DFT results

gaseous RuH(OH)Cl4 was studied in r²SCAN-D4//ωB97X-V (remark: the singlet is spin-contaminated, so the true gap may be twice this; a structure keeps a stray imaginary mode; spin-contaminated; a species has a lower, rearranged form), where its singlet–triplet splitting E(S) − E(T) equals 18.0 kJ mol⁻¹.
Within PW6B95-D3(BJ)//ωB97X-D3(BJ), gaseous Mo(NH2NH)CpCl2 is found to have a singlet–triplet splitting E(S) − E(T) of 16.1 kJ mol⁻¹.